According to hybrid DFT (HSE06), a Ge vacancy near the SiO2/strained Si0.5Ge0.5(001) interface (in-plane lattice parameter of Si) (distance into Si0.5Ge0.5 from interface 1: 6.4 Å, first coordination shell of 2 Ge and 2 Si) (remark: one site in one model; this method missed its lab check) has a one third of the trace of the 73Ge hyperfine tensor A, atom with the most spin, charge state +1 of -155.4 MHz.

According to hybrid DFT (HSE06), a near-interface Ge vacancy, SiO2 on relaxed (001) Si0.25Ge0.75 (distance into Si0.25Ge0.75 from interface 2: 6.1 Å, first coordination shell of 3 Ge and 1 Si) (remark: one site in one model; this method missed its lab check) has a one third of the trace of the 73Ge hyperfine tensor A, atom with the most spin, charge state -3 of -182.4 MHz.